DFT results

Task: estimate the r2SCAN meta-GGA result for PaScNa2S4 (#10).
Answer: electronic density of states at the Fermi level N(E_F) 0.40 per eV per atom

Task: estimate the r2SCAN+rVV10 result for Ga2GeTe4 (#121).
Answer: gallium 4s occupation number per atom 1.2, E_F-referenced center of mass of the occupied Ga 4s partial DOS -7.91 eV, gallium 4p occupation number per atom 1.9, germanium 4s occupation number per atom 1.9, E_F-referenced center of mass of the occupied Ge 4s partial DOS -7.55 eV and germanium 4p occupation number per atom 2.1

Task: estimate the r2SCAN meta-GGA result for InPdF6 (#2).
Answer: shear modulus μ 22.9 GPa, elastic modulus 55.9 GPa, Poisson's ratio (μ) 0.22, calculated density 5.13 g/cm³, bulk modulus (K) 30.1 GPa and elastic anisotropy (universal index) 4.1

Q: What does r2SCAN+rVV10 give for ordered MoTe0.5Se1.5 (#6)?
A: The N(E_F) with SOC is 0.12 per eV per atom.